At the r2SCAN+rVV10 level, a shorted metal/AlN/metal structure ((0001)-oriented wurtzite film, Ru(0001) electrodes) (8 cation planes thick, hcp Ru strained to fit the film, abrupt single-domain model, with 1/3 H added for each outermost cation at its top interface, polarized away from the top interface) (remark: not checked against measurements) shows a bulk-normalized out-of-plane polarization at the film's midplane of 100 %. According to r2SCAN with semicore states, an O atom (bonded to 1 In and 2 Ga at 1.79 to 2.12 Å) in non-crystalline In-Ga oxide of metal composition In:Ga = 1:2 (undefected host, quenched structure no. 7) (remark: such values missed their lab check; a learned potential made the glass) has a ¹⁷O quadrupolar coupling constant C_Q of 5.00 MHz. According to harmonic transition-state theory on rev-vdW-DF2, the reaction cyclo[C(CHC)CCCHCH]* → cyclo[CCCCHCH]* + CHC* on Ru(10-15) precovered with 8.9 O per nm² (1.35 nm² of surface per periodic cell) (remark: this method missed its lab check on clean surfaces' barriers; the layer rearranges into a higher form than its reference, and a lower one may exist; the search may have missed a lower arrangement of the layer) has a 200 °C forward rate constant, log10(k/s⁻¹) of -2.0, a 300 °C forward rate constant, log10(k/s⁻¹) of 0.7, a 400 °C forward rate constant, log10(k/s⁻¹) of 2.6 and a lg(k_rev/s⁻¹) at 300 °C, site-normalised, unit coverages of 6.5. According to one-shot HSE06 on r2SCAN+rVV10 orbitals and geometries, free-standing α-Al2O3 in the corundum structure (R-3c, (01-12) slab, thickness = 8 cation layers) (nitrogen incorporated at both surfaces, 1 × (2 N replacing 3 O) per side in each 24 Å² surface cell, axes of the 4.8 × 4.8 × 13.0 Å cell) (remark: not checked against measurements) has a surface energy per unit area (mean of both faces, relative to the crystal and free NH3 and H2O at 0 K) of 5.8 J m⁻², an E_rel (ref. bulk α corundum R-3c + free NH3 + free H2O, T = 0 K) of 1101.6 meV per cation, a net energy cost per swap of 3 O in the bare film for 2 N, supplied by NH3 with loss of H2O (negative if downhill) of 6.079 eV and an ionisation energy change ΔIE from the bare film (bulk band-edge reference, two-face average) of 0.17 eV. At the r2SCAN+rVV10 level, the band of the symmetric N-H stretch of weakly hydrogen-bonded NH2 bonded to Hf and Si (one mode per cell) at the reacting site before the step N-Hf(NH2)(NMe2)2* + NH3 → N-Hf(NH2)2(NMe2)* + HNMe2 (earlier: Hf(NMe2)4 binds at N-H and loses NMe2 as HNMe2, then NH3 replaces the grafted group's NMe2 with NH2, releasing HNMe2) on NH2/NH-terminated β-Si3N4(0001) (6.0 NH2 nm⁻², 6.0 NH nm⁻²) (cell covering 1.5 square nanometres) (remark: such values missed their lab check in r2SCAN+rVV10) shows a ν̃_harm of 3455 cm-1 and a harmonic frequency with H replaced by D of 2500 cm-1. According to r2SCAN, Ni_i diffusion in GaP (path: the lowest for long-range travel, charge 0) (remark: not checked against measurements) has a lowest principal component of the activation elastic dipole tensor, transition state minus the orientation average of the ground state (positive if the crystal expands) of -2.7 eV, an intermediate principal value of the saddle-point elastic dipole tensor relative to the orientation-averaged ground state (positive = expansive) of -2.2 eV and a ΔP_max, largest principal elastic dipole of the transition state after subtracting the orientation-averaged ground-state dipole (positive for dilatation of the crystal) of 2.9 eV. At the HSE06 ΔSCF on r2SCAN+rVV10 geometries level, an O atom (bonded to C, and to Hf of the surface) of intact adsorbed RuCpEt(CO)2 on hydroxylated monoclinic HfO2(-111), with 2.3 terminal OH and 2.3 bridging OH per nm² (coverage 0.76 per nm²) (remark: its lab check passed, but had no case like this) shows an O 1s binding energy (referenced to the vacuum level of the adsorbate-free surface, calibrated to one measured line) of 538.77 eV and a ΔBE(O 1s) vs. the substrate peak of 3.58 eV. At the r2SCAN on HSE06 geometries level, a S atom occupying a C lattice site (SC) in 4H-SiC (4H polytype, charge +1, spin 1/2, on the hexagonal site of C, about Cs symmetry, nucleus: Si with 3 C at 1.84 Å and 1 S at 2.31 Å, with the most spin) shows a Voronoi spin population of the atom of 0.240 electrons. According to HSE06 (partly with r2SCAN force constants) + T-matrix and Boltzmann transport, La on Be's site in wurtzite BeO in P63mc (charge +1, no free-carrier scattering, 1e20 defects/cm³) (remark: the same calculation in r2SCAN missed its lab check on dopants that give free carriers; the defect's scattering is probably a little low) has a mean inverse phonon lifetime at 3 THz from defect-induced force-constant changes alone of 6.5 ns⁻¹, a mean inverse phonon lifetime at 4 THz from defect-induced force-constant changes alone of 34 ns⁻¹, a mean inverse phonon lifetime at 6 THz from defect-induced force-constant changes alone of 300 ns⁻¹, a mean inverse phonon lifetime at 8 THz from defect-induced force-constant changes alone of 200 ns⁻¹, a mean inverse phonon lifetime at 12 THz from defect-induced force-constant changes alone of 150 ns⁻¹ and a mean inverse phonon lifetime at 16 THz from defect-induced force-constant changes alone of 160 ns⁻¹. At the r2SCAN-D4//ωB97X-D3(BJ) level, MoCl4 + H2S → MoH(SH)Cl4 (gas phase, oxidative addition) (remark: the same calculation in ωB97M-V missed its lab check on activation energies) shows a H(TS) − H(separated reactants) at 298 K on the singlet (S = 0) surface of 84.6 kJ mol⁻¹. According to HSE06-D3(BJ)//r2SCAN+rVV10, the reaction O-Y(MeCp)2* + H2O → O-Y(MeCp)(OH)* + MeCpH (co-reactant's ligand exchange; following O-H* + Y(MeCp)3 → O-Y(MeCp)2* + MeCpH; the grafted Y is bonded to one O and one OH of the surface) on OH-covered bixbyite Y2O3(111), bridging OH site density 3.1 per nm² (cell cross-section 1.94 nm² parallel to the surface) (remark: r2SCAN+rVV10 missed its lab check on barriers; the barrier may be largely the molecule's release from another site; the path ends above the lowest product, and the step's own rise may be far lower) has an energetic span of the reaction path, desorption included (largest rise from any state to a later one) of 1.46 eV. At the PBEsol on r2SCAN geometries level, gold impurity atoms dissolved in trigonal V2N in P-31m (chemical potentials bounded by the elemental phases or spontaneous vacancy formation, competing compounds not considered) (remark: not checked against measurements) shows an equilibrium E_a for interstitial diffusion from the ground-state site, V-rich of 4.06 eV and an equilibrium E_a for interstitial diffusion from the ground-state site, N-rich of 5.75 eV. According to r2SCAN+rVV10, N2 adsorbed on an α-cristobalite SiO2(101) slab carrying 4.9 F per nm² (adsorbed without dissociation, 0.61/nm²) has a deformation energy of the surface of 0.00 eV, an adsorbate deformation energy of 0.00 eV, an interaction energy of the strained adsorbate and surface in the distortion/interaction analysis of -0.14 eV, an E_ads,nl (nonlocal dispersion part of the adsorption energy) of -0.08 eV, a change in zero-point vibrational energy on adsorption of 0.01 eV and a maximum adsorbate vibrational wavenumber (harmonic approximation) of 2428 cm-1. At the r2SCAN+rVV10 level, polar orthorhombic (Pca21) ZrO2 with Tb on 12.5% of the cation sites and compensating vacancies on 3.12% of the O sites (stress-free, one quasi-random Zr28Tb4O62 cell) (remark: a more distorted form of the stress-free polar phase is lower) shows a volume per cation of 34.86 Å³ and an average anion off-centering along the polar direction, relative to the fluorite sites of 0.241 Å. According to RPBE//rev-vdW-DF2, H adatom on Cl-precovered (6.3 per nm²), Si-terminated PtSi(011) (axes b < a < c) (1.58 nm² of surface per periodic cell) (remark: the same calculation in rev-vdW-DF2 missed its lab check on clean surfaces; the surface itself rearranges) has an E_form (ref. H2(g)) of 0.11 eV and an adsorption energy relative to that on the clean surface (positive = destabilized) of 0.71 eV. At the optB86b-vdW on r2SCAN geometries level, osmium impurity atoms dissolved in hexagonal HfB2 in P6/mmm (chemical potentials bounded by the elemental phases or spontaneous vacancy formation, competing compounds not considered) (remark: the same calculation in r2SCAN missed its lab check; may not be converged with the cell's size; this route is in doubt) shows an equilibrium activation energy for diffusion by the Hf vacancy mechanism, relative to its most stable site (Hf-rich limit) of 9.50 eV and an equilibrium activation energy for diffusion by the Hf vacancy mechanism, relative to its most stable site (B-rich limit) of 6.38 eV. According to HISS, P on N's site next to interstitial F in wurtzite GaN in P63mc (net spin 1 μB at charge 0 and 0 μB at charge -1) (remark: one charge is never the lowest (negative U); such values missed their lab check) has a vertical optical emission energy, conduction band to defect, charge 0 before capture of 1.46 eV, a vertical optical transition energy for electron ionization at q = -1 of 3.40 eV, a vertical optical emission energy, defect to valence band, charge -1 before capture of 0.66 eV and a vertical photoionization energy for hole emission from charge state 0 of 2.59 eV. According to r2SCAN, a Ca atom occupying a Zr lattice site paired with a Si atom occupying a Zr lattice site (CaZr–SiZr) in baddeleyite (ZrO2) (charge -2, atom: Ca with 7 O at 2.20 to 2.43 Å, part of the defect) has a net Bader charge on Ca in the ground state of 1.58 e. At the r2SCAN on r2SCAN+rVV10 geometries level, a surface Al atom (bonded to 7 Al, and to C of the adsorbate; 0.4 Å above the adsorbate-free surface's top heavy atom) beside intact adsorbed hexafluoroacetylacetone (enol) on adsorbate-free Al(111) (θ = 0.91 nm⁻²) shows a net Bader charge of the aluminum atom in the ground state of 0.64 e and a net Bader charge of the core-ionized aluminum atom, core-hole charge included of -0.66 e. At the HSE06 level, Mo on Ba's site in tetragonal BaTiO3 in P4mm (remark: the perfect host is probably unstable at 0 K; a further charge may be stable) shows a highest stable charge state of 4 e and a lowest stable defect charge state of 0.00 e. According to LAK on r2SCAN geometries, an O atom (bonded to 1 Ga and 3 Zn; 3.63 Å from the defect) at interstitial H (charge -1; as H on metal; nearest metals Zn at 1.6 Å, Zn at 1.7 Å, Zn at 2.9 Å, Zn at 3.1 Å and Zn at 3.2 Å) in amorphous In-Ga-Zn oxide (In:Ga:Zn = 1:3:6) (remark: such values missed their lab check; a learned potential made the glass; usually not the lowest form at this charge; includes a lasting rearrangement of the glass; the sign means little, as η is near 1) has a ¹⁷O quadrupolar coupling constant C_Q of -3.58 MHz. At the rev-vdW-DF2 level, an ordered monolayer of the carboxylic acid C5H10O2 (R-COOH → RCOO* + ½ H2, R = butyl) on bare θ-TaN(0001), ending in Ta (4.48 molecules per nm², 1 per cell) (remark: not checked against measurements; the uncoated surface has a lower, rebuilt form; a carboxylate has bent over, and binds through its carbon too) shows an energy of reaction per attached molecule starting from the unfunctionalised substrate and the gas (negative if downhill) of -3.36 eV and a monolayer formation energy per unit area from the uncoated surface and the gas (negative if favourable) of -15.1 eV/nm². At the binary-encounter-Bethe (BEB) theory on G0W0 levels//ωB97X-D3(BJ) level, gaseous AlMe3 (name: trimethylaluminium (TMA)) (remark: not checked against measurements) shows a total cross section for ionization by electron impact at 12 eV of 0.537 Å², a total cross section for ionization by electron impact at 15 eV of 2.01 Å², a total cross section for ionization by electron impact at 20 eV of 5.35 Å², a total cross section for ionization by electron impact at 30 eV of 9.76 Å², a total cross section for ionization by electron impact at 50 eV of 12.9 Å² and a total cross section for ionization by electron impact at 70 eV of 13.3 Å². According to PBEsol, a random distribution of aluminum vacancies in cubic AlNi3 in Pm-3m (defect concentration 48% on the Al sublattice, 12.0 per 100 sites overall, FM starting configuration) (remark: the lattice partly rebuilt itself on relaxing; a cell changed shape, which a film might not allow) has a mass density of 8.21 g/cc and a ΔV/V_0 vs. the defect-free crystal with equal site count (uncertainty ≥ 0.5 percentage points) of -11.5 %.